Calculated properties

CrGeOS [Amm2] | r2SCAN+rVV10 | chromium electric field gradient (V_zz): -2.99 ×10²¹ V/m² | EFG asymmetry (Cr): 0.01 | unsigned quadrupole coupling constant (QCC) of Cr: 10.8 MHz | highest Cr NQR frequency: 5.42 MHz | germanium electric field gradient (V_zz): -14.5 ×10²¹ V/m² | EFG asymmetry (Ge): 0.24
intermetallic Sr₂RhAuAl₄ [Amm2] | r2SCAN | rhodium electric field gradient (V_zz): 7.89 ×10²¹ V/m² | EFG asymmetry (Rh): 0.20
Cs₂NaScH₆ (cesium sodium scandium hydride) [Fm3̄m] | r2SCAN | cesium electric field gradient (V_zz): 0.00 ×10²¹ V/m² | sodium electric field gradient (V_zz): 0.00 ×10²¹ V/m² | scandium electric field gradient (V_zz): 0.00 ×10²¹ V/m² | hydrogen electric field gradient (V_zz): 0.41 ×10²¹ V/m² | EFG asymmetry (H): 0.00 | unsigned quadrupole coupling constant (QCC) of H: 0.028 MHz
Na₂BaMn(PO₄)₂ [P3̄m1] | r2SCAN+U | sodium electric field gradient (V_zz): -0.23 ×10²¹ V/m² | EFG asymmetry (Na): 0.00 | unsigned quadrupole coupling constant (QCC) of Na: 0.571 MHz | highest Na NQR frequency: 0.285 MHz | barium electric field gradient (V_zz): -13.1 ×10²¹ V/m² | EFG asymmetry (Ba): 0.00
Ca₄Ir₆O₁₉ (calcium iridium oxide) [I23] | r2SCAN | calcium electric field gradient (V_zz): -1.77 ×10²¹ V/m² | EFG asymmetry (Ca): 0.00 | unsigned quadrupole coupling constant (QCC) of Ca: 1.74 MHz | highest Ca NQR frequency: 0.374 MHz
CrZn2Al8 [C2/m] | r2SCAN | chromium electric field gradient (V_zz): -0.84 ×10²¹ V/m² | EFG asymmetry (Cr): 0.68 | unsigned quadrupole coupling constant (QCC) of Cr: 3.04 MHz | highest Cr NQR frequency: 1.64 MHz | zinc electric field gradient (V_zz): -0.72 ×10²¹ V/m² | EFG asymmetry (Zn): 0.75
Ga2Se2S [Cc] | r2SCAN | sulfur electric field gradient (V_zz): -10.8 ×10²¹ V/m² | EFG asymmetry (S): 0.15 | unsigned quadrupole coupling constant (QCC) of S: 18.1 MHz | highest S NQR frequency: 9.06 MHz
intermetallic NbRh₃Sn₂ [Imma] | r2SCAN | niobium electric field gradient (V_zz): -1.41 ×10²¹ V/m² | EFG asymmetry (Nb): 0.19 | unsigned quadrupole coupling constant (QCC) of Nb: 10.9 MHz | highest Nb NQR frequency: 1.81 MHz
PaCl₄F [I4/m] | r2SCAN+rVV10 | protactinium electric field gradient (V_zz): 12.5 ×10²¹ V/m² | EFG asymmetry (Pa): 0.00 | chlorine electric field gradient (V_zz): 3.74 ×10²¹ V/m² | EFG asymmetry (Cl): 0.69 | unsigned quadrupole coupling constant (QCC) of Cl: 7.39 MHz | highest Cl NQR frequency: 3.98 MHz
Li₂Pb₃US₆ (lithium lead uranium sulfide) [C2/m] | r2SCAN | lithium electric field gradient (V_zz): -0.032 ×10²¹ V/m² | EFG asymmetry (Li): 0.34 | unsigned quadrupole coupling constant (QCC) of Li: 0.031 MHz | highest Li NQR frequency: 0.016 MHz
Ca₃InO (calcium indium oxide) [P6₃/mmc] | r2SCAN | calcium electric field gradient (V_zz): 1.75 ×10²¹ V/m² | EFG asymmetry (Ca): 0.91 | unsigned quadrupole coupling constant (QCC) of Ca: 1.72 MHz | highest Ca NQR frequency: 0.336 MHz | indium electric field gradient (V_zz): 2.27 ×10²¹ V/m² | EFG asymmetry (In): 0.00
Rh₂GeAs [P2₁/m] | r2SCAN | germanium electric field gradient (V_zz): -7.16 ×10²¹ V/m² | EFG asymmetry (Ge): 0.73 | unsigned quadrupole coupling constant (QCC) of Ge: 33.9 MHz | highest Ge NQR frequency: 5.41 MHz | arsenic electric field gradient (V_zz): 10.4 ×10²¹ V/m² | EFG asymmetry (As): 0.93
Y₂NiGe₆ (yttrium nickel germanide) [Cmmm] | r2SCAN | yttrium electric field gradient (V_zz): -1.70 ×10²¹ V/m² | EFG asymmetry (Y): 0.71 | nickel electric field gradient (V_zz): -2.36 ×10²¹ V/m² | EFG asymmetry (Ni): 0.25 | unsigned quadrupole coupling constant (QCC) of Ni: 9.25 MHz | highest Ni NQR frequency: 4.67 MHz
intermetallic BaSrNiGa [R3m] | r2SCAN+rVV10 | barium electric field gradient (V_zz): -9.47 ×10²¹ V/m² | EFG asymmetry (Ba): 0.00 | unsigned quadrupole coupling constant (QCC) of Ba: 54.1 MHz | highest Ba NQR frequency: 27.0 MHz | strontium electric field gradient (V_zz): -1.73 ×10²¹ V/m² | EFG asymmetry (Sr): 0.00
Ti4Fe [I4/mmm] | r2SCAN | iron electric field gradient (V_zz): -0.28 ×10²¹ V/m² | EFG asymmetry (Fe): 0.30
Sr6RhAu [C2/m] | r2SCAN+rVV10 | rhodium electric field gradient (V_zz): -0.60 ×10²¹ V/m² | EFG asymmetry (Rh): 0.38
Cs₄InSbBr₁₂ [P4/mmm] | r2SCAN+rVV10 | cesium electric field gradient (V_zz): -1.89 ×10²¹ V/m² | EFG asymmetry (Cs): 0.57 | unsigned quadrupole coupling constant (QCC) of Cs: 0.157 MHz | highest Cs NQR frequency: 0.032 MHz | indium electric field gradient (V_zz): 2.41 ×10²¹ V/m² | EFG asymmetry (In): 0.00
CsNi(SeO₄)₂ [R3̄] | r2SCAN+U | cesium electric field gradient (V_zz): 5.86 ×10²¹ V/m² | EFG asymmetry (Cs): 0.46 | unsigned quadrupole coupling constant (QCC) of Cs: 0.486 MHz | highest Cs NQR frequency: 0.102 MHz | nickel electric field gradient (V_zz): -5.90 ×10²¹ V/m² | EFG asymmetry (Ni): 0.12
intermetallic LaNi₂Cu₂ [I4/mmm] | r2SCAN | lanthanum electric field gradient (V_zz): 0.27 ×10²¹ V/m² | EFG asymmetry (La): 0.00 | unsigned quadrupole coupling constant (QCC) of La: 1.33 MHz | highest La NQR frequency: 0.286 MHz | nickel electric field gradient (V_zz): -3.47 ×10²¹ V/m² | EFG asymmetry (Ni): 0.00
Ni(SO₄)₂ [C2/m] | r2SCAN+U+rVV10 | nickel electric field gradient (V_zz): -3.50 ×10²¹ V/m² | EFG asymmetry (Ni): 0.54 | unsigned quadrupole coupling constant (QCC) of Ni: 13.7 MHz | highest Ni NQR frequency: 7.18 MHz | sulfur electric field gradient (V_zz): -4.51 ×10²¹ V/m² | EFG asymmetry (S): 0.12
intermetallic Ag₂Au₂Ga₃ [C2/m] | r2SCAN | silver electric field gradient (V_zz): -5.65 ×10²¹ V/m² | EFG asymmetry (Ag): 0.81
Ba2Sr3InGa5 [P-6m2] | r2SCAN | barium electric field gradient (V_zz): -5.01 ×10²¹ V/m² | EFG asymmetry (Ba): 0.00 | unsigned quadrupole coupling constant (QCC) of Ba: 28.6 MHz | highest Ba NQR frequency: 14.3 MHz | indium electric field gradient (V_zz): 3.28 ×10²¹ V/m² | EFG asymmetry (In): 0.00
Bi₂Cu₂InO₄Se₂ [I4/mmm] | r2SCAN+rVV10 | oxygen electric field gradient (V_zz): -3.53 ×10²¹ V/m² | EFG asymmetry (O): 0.88 | unsigned quadrupole coupling constant (QCC) of O: 2.19 MHz | highest O NQR frequency: 0.589 MHz | selenium electric field gradient (V_zz): -4.72 ×10²¹ V/m² | EFG asymmetry (Se): 0.00
intermetallic La₂Pd₃Sn₂ [C2/m] | r2SCAN | lanthanum electric field gradient (V_zz): 6.87 ×10²¹ V/m² | EFG asymmetry (La): 0.32 | unsigned quadrupole coupling constant (QCC) of La: 34.2 MHz | highest La NQR frequency: 7.25 MHz | tin electric field gradient (V_zz): -13.9 ×10²¹ V/m² | EFG asymmetry (Sn): 0.32
intermetallic Ba₄AgIn₂ [I4/mmm] | r2SCAN | indium electric field gradient (V_zz): -8.91 ×10²¹ V/m² | EFG asymmetry (In): 0.88 | unsigned quadrupole coupling constant (QCC) of In: 166 MHz | highest In NQR frequency: 25.9 MHz
Sc₂In₄O₉ (scandium indium oxide) [P3̄c1] | r2SCAN | scandium electric field gradient (V_zz): 1.43 ×10²¹ V/m² | EFG asymmetry (Sc): 0.00 | unsigned quadrupole coupling constant (QCC) of Sc: 7.61 MHz | highest Sc NQR frequency: 1.63 MHz
Cs₂Tl₃Sb (cesium thallium antimonide) [C2/c] | r2SCAN | cesium electric field gradient (V_zz): -3.90 ×10²¹ V/m² | EFG asymmetry (Cs): 0.78 | unsigned quadrupole coupling constant (QCC) of Cs: 0.323 MHz | highest Cs NQR frequency: 0.065 MHz | antimony electric field gradient (V_zz): -16.1 ×10²¹ V/m² | EFG asymmetry (Sb): 0.82
Ag2HfS3 [Cmce] | r2SCAN | hafnium electric field gradient (V_zz): -3.36 ×10²¹ V/m² | EFG asymmetry (Hf): 0.94 | unsigned quadrupole coupling constant (QCC) of Hf: 273 MHz | highest Hf NQR frequency: 53.0 MHz
CdAs₂O₆ (cadmium metaarsenate) [P3̄1m] | r2SCAN | cadmium electric field gradient (V_zz): -4.43 ×10²¹ V/m² | EFG asymmetry (Cd): 0.00 | arsenic electric field gradient (V_zz): 1.70 ×10²¹ V/m² | EFG asymmetry (As): 0.00 | unsigned quadrupole coupling constant (QCC) of As: 12.8 MHz | highest As NQR frequency: 6.40 MHz
Sc₁₀Ga₃As₃ (scandium gallium arsenide) [P6̄2m] | r2SCAN | gallium electric field gradient (V_zz): 6.59 ×10²¹ V/m² | EFG asymmetry (Ga): 0.17 | unsigned quadrupole coupling constant (QCC) of Ga: 27.2 MHz | highest Ga NQR frequency: 13.7 MHz | arsenic electric field gradient (V_zz): 6.62 ×10²¹ V/m² | EFG asymmetry (As): 0.27
Ag3F4 [P63/m] | r2SCAN | silver electric field gradient (V_zz): 1.33 ×10²¹ V/m² | EFG asymmetry (Ag): 0.94
Pd8As2P [C2/m] | r2SCAN | arsenic electric field gradient (V_zz): -3.77 ×10²¹ V/m² | EFG asymmetry (As): 0.79 | unsigned quadrupole coupling constant (QCC) of As: 28.4 MHz | highest As NQR frequency: 15.6 MHz | phosphorus electric field gradient (V_zz): -1.75 ×10²¹ V/m² | EFG asymmetry (P): 0.90